Q: What does MACE-MPA-0 (machine-learned potential) give for ScZnInO4 (R3m)?
A: The C44 is 48.34 GPa.

Task: estimate the LDA result for rhombohedral NiClI (#160).
Answer: C44 7.61 GPa, largest local magnetic moment (spin contribution) 1.162 μ_B and Poisson's ratio from the Hill-averaged bulk and shear moduli 0.276

Q: What does SevenNet-l3i5 (machine-learned potential) give for rhombohedral NbSiC2 (#160)?
A: The C44 is 40.62 GPa, the Poisson's ratio from the Hill-averaged bulk and shear moduli is 0.342, the polycrystalline longitudinal sound velocity is 7.579 km s⁻¹, the transverse acoustic velocity vT in polycrystalline form is 3.713 km s⁻¹ and the Debye temperature derived from elastic moduli is 536.4 K.

Q: What does PET-OMat-S (machine-learned potential) give for tetragonal HfTiAg intermetallic (#107)?
A: The C44 is 63.17 GPa, the Poisson's ratio from the Hill-averaged bulk and shear moduli is 0.317, the polycrystalline longitudinal sound velocity is 4.110 km s⁻¹, the transverse acoustic velocity vT in polycrystalline form is 2.129 km s⁻¹ and the Debye temperature derived from elastic moduli is 265.5 K.

Q: What does MACE-MPA-0 (machine-learned potential) give for rhombohedral Ga4AlN3P2 (#160)?
A: The C44 is 49.46 GPa.